{"compound": "ordered Hg1.5Cd1.5Sb2", "space_group": "P-42m", "system": "under 6 GPa", "method": "LDA", "remark": "doubtful", "density of states within about 0.2 eV of the Fermi level [states/eV per atom]": 0.296}